Formula	Symmetry	System	Functional	Remark	me* [m₀]	measured
In3Sc2Y3N8	Pm	-1.5% uniaxial strain along [010]	DFT-PBE	-	0.25	-
GaBN2	Aem2	-	rev-vdW-DF2	-	0.54	-
ZnCd3Te2Se2	Amm2	-1.2% uniaxial strain along [001]	DFT-PBEsol	-	0.05	-
TiWO5	C2	-	AM05	doubtful	2.11	-
HgCd2BeTe4	Pm	-	AM05	-	0.07	-
Al4Se3S	P3m1	-	DFT (LDA)	-	0.76	-
ZnMg2O3	Immm	+4.5% biaxial strain in the (001) plane, other dimensions held	DFT-PBEsol	-	0.26	-
ZnPbS2	Cm	-	DFT (LDA)	doubtful	0.19	-
low quartz (SiO2)	-	+0.5% biaxial strain in the (0001) plane	DFT-r2SCAN	-	0.50	SiO2 (amorphous): electron mass = 0.5 m_e (film, tunnelling effective mass, thermally grown thin oxide, Fowler-Nordheim tunnelling)
Al4PAs3	Pc	-	DFT-PBEsol	doubtful	0.31	-
SnZr3Ba4O12	P4/mmm	-2% biaxial strain in the (001) plane	vdW-DF-cx	-	0.56	-
CuTe2Br	P21/c	on the lattice of CuTe2I	r²SCAN+D4	-	0.64	-
Mg3BeS3Se	R3m	-	DFT-PBEsol	-	0.25	-
Bi2YO4Cl	P4/mmm	-	revTPSS	-	0.25	-
LiCdF3	Pm-3m	-	DFT (LDA)	-	0.50	-
TiSiO4	F-43m	at 6 GPa	DFT-PBEsol	doubtful	3.28	-
MoWS2Se2	Pm	-4.5% biaxial strain in the (001) plane, other dimensions held	DFT (LDA)	doubtful	0.40	-
CrO3	Ama2	+2% uniaxial strain along [100]	DFT (LDA)	doubtful	4.83	-
NbTaK2O6	P4/mmm	+1.2% shear strain between [100] and [001]	DFT-PBEsol	doubtful	0.39	-
CoSbS	P213	-1% uniaxial strain along [001]	DFT (LDA)	-	4.52	-
Ti2CaBaO6	P4/mmm	+0.75% biaxial strain in the (001) plane	DFT-PBE	-	0.56	-
Mo2STe3	Imm2	-0.5% biaxial strain in the (010) plane	optB88-vdW	-	0.67	-
MoO3	Ama2	-	PBE+D3(BJ)	doubtful	0.91	-
MgZnSi4O10	Amm2	-	DFT-PBEsol	-	0.41	-